CaLaPdGe2 (space group C2/m) by r2SCAN meta-GGA => optical reflectivity R at 450 nm 42 %, optical reflectivity R at 550 nm 41 %, optical reflectivity R at 633 nm 45 %, optical reflectivity R at 650 nm 46 %